Computed values

According to LAK on r2SCAN geometries, an O atom (bonded to 2 Ga and 1 Zn; to 1 In, 2 Ga and 1 Zn without the defect; 2.00 Å from the defect) at interstitial H (charge +1; as a hydroxyl; nearest metals In at 2.6 Å, In at 2.6 Å, In at 2.7 Å, Ga at 2.8 Å and Ga at 2.8 Å) in amorphous InGaZnO4 with a low mass density of 5.53 g cm⁻³ (remark: such values missed their lab check; a learned potential made the glass; includes a lasting rearrangement of the glass) has a quadrupole coupling C_Q of ¹⁷O of 3.84 MHz.